Calculated properties

Task: estimate the MS-PBEl result for a neutral S vacancy in ZrSSe (P2/m) (24-atom cell) (remark: doubtful: the moment doesn't fit the electron count, so bands are partly filled on this k-mesh).
Answer: total spin moment per cell 1.852 Bohr magnetons and largest local spin magnetic moment μ_spin 0.233 Bohr magnetons

Q: What does r²SCAN give for As-site Si (Si_{As}) in CaAgAsO4 (Cmcm, orthorhombic) (1 in 4)?
A: The total spin moment per cell is 1 Bohr magnetons and the largest local spin magnetic moment μ_spin is 0.134 Bohr magnetons.

Task: estimate the SCAN result for a neutral vacant In site (Va_{In}) in In2TeS4 (I4/m, tetragonal) (28-atom cell).
Answer: total spin moment per cell 3 Bohr magnetons and largest local spin magnetic moment μ_spin 0.250 Bohr magnetons

Task: estimate the r²SCAN result for Fe-site Mn (Mn_{Fe}) in calcite-type iron borate (R-3c, rhombohedral) (1 in 8).
Answer: total spin moment per cell 1 Bohr magnetons and largest local spin magnetic moment μ_spin 4.112 Bohr magnetons

Q: What does r²SCAN give for a neutral vacant F site (Va_{F}) (next to 1 Cr) in Ag2CrGaF8 (Cmmm, orthorhombic) (24-atom cell)?
A: The total spin moment per cell is 7 Bohr magnetons and the largest local spin magnetic moment μ_spin is 3.157 Bohr magnetons.

Q: What does PBEsol give for a neutral Ga vacancy (site 4 of 4) in In3Ga4AlSb8 (Cm) (48-atom cell) (remark: doubtful: the moment doesn't fit the electron count, so bands are partly filled on this k-mesh)?
A: The total spin moment per cell is 0.553 Bohr magnetons and the largest local spin magnetic moment μ_spin is 0.061 Bohr magnetons.

Q: What does LDA give for a neutral vacant N site (Va_{N}) (4-fold site) in Li3H3N2 (Pm, monoclinic) (32-atom cell) (remark: doubtful)?
A: The total spin moment per cell is 0.333 Bohr magnetons and the largest local spin magnetic moment μ_spin is 0.062 Bohr magnetons.

Q: What does r²SCAN give for a neutral vacant O site (Va_{O}) (site 9 of 10) in Li6CuB4O10 (P1, triclinic) (42-atom cell) (remark: doubtful: the moment doesn't fit the electron count, so bands are partly filled on this k-mesh)?
A: The total spin moment per cell is 0.840 Bohr magnetons and the largest local spin magnetic moment μ_spin is 0.328 Bohr magnetons.

Task: estimate the PBEsol+D3 result for a neutral In vacancy in InGa3N2As2 (P3m1) (32-atom cell) (remark: doubtful: the moment doesn't fit the electron count, so bands are partly filled on this k-mesh).
Answer: total spin moment per cell 0.555 Bohr magnetons and largest local spin magnetic moment μ_spin 0.126 Bohr magnetons

Task: estimate the PBEsol result for a neutral vacant Sn site (Va_{Sn}) in RaB2SnO6 (R-3, rhombohedral) (40-atom cell).
Answer: total spin moment per cell 4 Bohr magnetons and largest local spin magnetic moment μ_spin 0.319 Bohr magnetons

Task: estimate the PBEsol result for Cr-site vanadium (4-fold site) in MgCr5Se8 (I-4m2, tetragonal) (1 in 10).
Answer: total spin moment per cell 31 Bohr magnetons and largest local spin magnetic moment μ_spin 3.555 Bohr magnetons

Q: What does EV93 give for a neutral Cu interstitial (Cu_{i}) in kaliochalcite (KH3Cu2S2O10) (36-atom cell) (remark: doubtful: the moment doesn't fit the electron count, so bands are partly filled on this k-mesh)?
A: The total spin moment per cell is 2.358 Bohr magnetons and the largest local spin magnetic moment μ_spin is 0.574 Bohr magnetons.